{"compound": "4H-SiC", "space_group": "P6_3mc", "system": "carbon-vacancy-assisted migration of carbon-site nitrogen, path: the lowest for long-range travel within one plane, charge -1", "method": "PBEsol", "remark": "a rival form or path lies close; not checked against measurements", "lowest principal value of the elastic dipole difference, saddle point minus orientation-averaged ground state (positive = expansive) [eV]": -15.3, "intermediate principal value of the saddle-point elastic dipole tensor relative to the orientation-averaged ground state (positive = expansive) [eV]": 11.6, "highest principal value of the activation elastic dipole tensor (saddle point minus orientation-averaged ground state, positive for expansion) [eV]": 19.3}
{"compound": "monoclinic HfO2", "space_group": "P21/c", "system": "S migration by the interstitial mechanism, path: the lowest for long-range travel within one plane, charge +2", "method": "PBEsol", "remark": "a rival form or path lies close; not checked against measurements", "lowest principal value of the elastic dipole difference, saddle point minus orientation-averaged ground state (positive = expansive) [eV]": -0.5, "intermediate principal value of the saddle-point elastic dipole tensor relative to the orientation-averaged ground state (positive = expansive) [eV]": 9.2, "highest principal value of the activation elastic dipole tensor (saddle point minus orientation-averaged ground state, positive for expansion) [eV]": 21.9}
{"compound": "θ-Al2O3", "system": "oxygen-vacancy-assisted migration of oxygen-site fluorine, path: the lowest for long-range travel along one line, charge +1", "method": "HSE06", "remark": "not checked against measurements", "lowest principal value of the elastic dipole difference, saddle point minus orientation-averaged ground state (positive = expansive) [eV]": -1.3, "intermediate principal value of the saddle-point elastic dipole tensor relative to the orientation-averaged ground state (positive = expansive) [eV]": 4.6, "highest principal value of the activation elastic dipole tensor (saddle point minus orientation-averaged ground state, positive for expansion) [eV]": 9.7}